First-principles data

r²SCAN on r²SCAN+rVV10 geometries gives the reaction Si-O + CH3OH → Si-OCH3 + H-O of one molecule with one Si-O bond in amorphous SiO₂ with one OH group per six Si atoms (Si₃₆O₇₅H₆ model) (one bond chosen as representative, 1.62 Å long, coordination 4 O at the attacked Si and 2 Si at the leaving O, angle at that O 128°) (remark: the same calculation in r2SCAN+rVV10 missed its lab check on reaction energies; the glass is a bond-switching model) a ΔE_r with respect to the isolated gas molecule and the empty glass host (exothermic if < 0) of 0.99 eV.
r²SCAN+rVV10//rev-vdW-DF2 predicts that the reaction Ru(CH3NC(CH3)NCH2)(Me-amd)* → Ru(Me-amd)* + CH3NC(CH3)NCH2* on Al/Ru-terminated RuAl(110) (Me-amd: N,N'-dimethylacetamidinate) (remark: this method puts whole depositions too far uphill; the slab's lower magnetic state isn't used) has a ΔE of reaction with adsorbates at infinite separation of 0.35 eV.